DFT results

α-cristobalite SiO2(101) with 4.9 Q³ silanols/nm², surface O atom (bonded to H and Si, and to Mo of the adsorbate; donating an H bond to O; 0.3 Å below the adsorbate-free surface's top heavy atom) beside intact adsorbed MoOCl4, at a coverage of 0.61/nm² by r2SCAN on r2SCAN+rVV10 geometries → ground-state partial charge on O from Bader analysis -1.50 e, net Bader charge of the core-ionized oxygen atom, core-hole charge included -1.07 e
amino-functionalized (001) facet of monoclinic-phase HfO2, carrying 3.8 NH2 bridges and 3.8 OH bridges per nm², surface O atom (bonded to H and 2 Hf, and to Hf of the adsorbate; donating an H bond to O; 0.9 Å below the adsorbate-free surface's top heavy atom) beside the adsorbed product of the step N-H* + Hf(NMe2)4 → N-Hf(NMe2)3* + HNMe2, at a coverage of 0.95/nm² by r2SCAN on r2SCAN+rVV10 geometries (remark: the surface is metastable, as it has a lower form; the product may have lower forms) → ground-state partial charge on O from Bader analysis -1.38 e, net Bader charge of the core-ionized oxygen atom, core-hole charge included -0.88 e